First-principles data

| Crystal | Case | Theory | Remark | Electron barrier (interface that the polarization points away from) [eV] | Electron barrier (interface that the polarization points toward) [eV] | Hole barrier (interface that the polarization points away from) [eV] | Hole barrier (interface that the polarization points toward) [eV] |
|---|---|---|---|---|---|---|---|
| orthorhombic (Pca2_1) Hf0.5Zr0.5O2(001) ferroelectric capacitor with Ti-terminated TiN(111) electrodes at zero bias | 8 cation planes thick, ordered alloy, rock-salt TiN strained to fit the film, abrupt single-domain model, polarization counted from cubic fluorite, with 1/2 O removed and 1/2 F added for each outermost cation at its top interface, polarized toward the top interface | spin-polarized r2SCAN+rVV10 on geometries relaxed without spin | the same calculation in HSE06 missed its lab check | 0.87 | 0.77 | 3.75 | 3.85 |
| short-circuited IrO2(101)/ZnO(0001)/IrO2(101) capacitor with a wurtzite film and O-terminated electrodes | 8 cation planes thick, rutile IrO2 strained to fit the film, abrupt single-domain model | spin-polarized r2SCAN+rVV10 on geometries relaxed without spin | the same calculation in HSE06 missed its lab check; sensitive to spin; a band edge is near the Fermi level in r2SCAN+rVV10, so carriers may spill into the film | 0.76 | -0.12 | 0.44 | 1.31 |